Simulation summary

substitutional carbon (C_O) with additional hydrogen near the a-Al2O3/a-InGa3Zn2O8 heterointerface, 1.0 angstroms inside the InGa3Zn2O8 (amorphous) from interface 1 | HISS (remark: one site in one model; a metastable level in HSE06; the passivant doesn't stay bonded at the defect; includes a wider rearrangement of the stack; an unsure charge correction; its depth differs with its charge; the same calculation in HSE06 missed its lab check) | Et − Ev (+6/+5), a-InGa3Zn2O8: 2.06 eV
interstitial O near the a-HfO2/a-InGa3Zn2O8 interface, 3.1 Å from interface 1 in a-HfO2, coordinated by 1 Hf and 2 O in the +2 charge state and by 4 Hf in the -2 charge state | DFT (r2SCAN) (remark: one site in one model; the glass itself may hold the carrier; the defect moves or rebonds away from this site; its depth differs with its charge; the same calculation in HSE06 missed its lab check) | Et − Ev (+2/+1), a-InGa3Zn2O8: 0.54 eV